Calculated properties

Calculations on SiTe2 (I-42d) with DFT (r2SCAN) yield a density of 2.28 g/cm3, an energy relative to competing phases of 36 meV atom⁻¹ and a cohesive energy of 3.13 eV/atom. When SiTe2 (CdI2 type, P-3m1) is measured, the density is 4.39 g/cm³ (pycnometry).